When a neutral Sc-site vacancy (next to 8 Pd and 6 Sc) in Pd3Sc4Zn (#123) (32-atom cell, from the pure elements) is calculated with SG4, the formation energy E_f is 2.56 eV.
We ran r²SCAN on BaSrZr2As4O16 (C2/m) (remark: doubtful: the cell and its end members may not have kept one structure) and found that its E_mix (ref. BaZrAs2O8 and SrZrAs2O8, both C2/m) is 3.519 meV per atom.